Crystal & Symmetry & Case & Theory & Remark & Result \\
\hline
hexagonal CaRh$_6$Ge$_3$Sb & P$\bar{6}$m2 & Sn$_{\mathrm{Ge}}$, 1 out of 9 & AM05 & doubtful: it includes the strain energy of another functional's geometry & substitution energy E$_{sub}$ 0.59 eV \\
cubic cesium hexabromouranate(IV) & Fm$\bar{3}$m & - & PBEsol & - & net spin moment 0.22 Bohr magnetons per atom \\
trigonal Mg$_3$La$_3$Au$_2$In & P31m & Al$_{\mathrm{Mg}}$, 1 out of 9 & vdW-DF3-opt2 & - & near-Fermi-level density of states (DOS, window half-width ≈ 0.4 eV) 0.740 states/eV per atom \\
6R-tantalum(IV) sulfide & - & Sn$_{\mathrm{Ta}}$ (site 2 of 2), 1 out of 8 & rev-vdW-DF2 & - & near-Fermi-level density of states (DOS, window half-width ≈ 0.4 eV) 0.449 states/eV per atom \\